DFT results

We ran rVV10 on ordered WZrSe1.5Te2.5 [P3m1] and found that its density of states N(E) averaged over approximately EF ± 0.4 eV is 0.432 states/eV per atom.
We ran PBE0 on HfSiO4 [Cmmm] and found that its theoretical minimum direct band gap is 4.266 eV.
When HfZrO4 [Cmmm] is calculated with PBEsol, the θD from elastic constants is 528.6 K.
We ran PBEsol on Ir2Cu4Al [C2/m] and found that its ΔEf is -0.16 eV atom⁻¹.
We ran r2SCAN on CsOsF6 [R-3m] (-0.5% uniaxial strain along [1-100]) and found that its volume per atom is 18.3 Å3/atom.
When ordered Hf0.5Zr0.5Ta2MoC3 [Pm] (-0.75% biaxial strain in the (010) plane) is calculated with MACE-MPA-0 (machine-learned potential), the strain-induced change in total energy is 2.296 meV atom⁻¹ and the mean in-plane stress (negative in compression) is -3.967 GPa.
When FeIr4Al3 [P4/mmm] is calculated with LDA, the ΔEf is -0.69 eV atom⁻¹.
We ran r2SCAN+rVV10 on Ta2NbReSe8 [Pmm2] and found that its ΔEf is -0.84 eV atom⁻¹.